DFT results

compound, symmetry, system, functional, calculated widest gap near the Fermi level [eV], calculated gap between filled and empty levels [eV]
KLi3Ta4O12, Im-3, -, r²SCAN, 3.516, 3.516
KCuH2, I-42d, -, PBEsol, 2.279, 2.279
monoclinic ordered In0.5Ga0.5P0.25As0.75, Pm, -, HSE06, 0.885, 0.885
orthorhombic YSc2In3N6, Pmm2, "P atom occupying a N lattice site (P_N) (site 3 of 6), substituted fraction x = 1/12", HSE06, 1.335, 1.335